crystal  system  functional  remark  IAO-derived net atomic charge q(O) in the ground state [e]
atomistic model 3 of SiO$_2$ on the (001) surface of silicon  O atom (bonded to 2 Si at 1.63 to 1.66 Å with an angle of 145°; 2.5 Å from the defect's centre; 0.1 Å into the Si from the interface) at a regular Si-Si bond with added S (charge 0; 1.5 Å into the Si from the interface) in a stack  HSE06  one small model of the interface  -0.88